Computed values

Compound & Space group & System & Theory & d_min(Ga–Sb) at peak stress (neighbor pairs of the unstrained lattice) [Å] & Maximum Ga–Sb bond length at peak stress (bonds as defined in the unstrained crystal) [Å] \\
\hline
GaSb & F-43m & [111] tensile test at a constant confining pressure of 8 GPa, other stresses relaxed, stress and strain measured from the hydrostatically compressed state & r2SCAN & 2.61 & 2.87 \\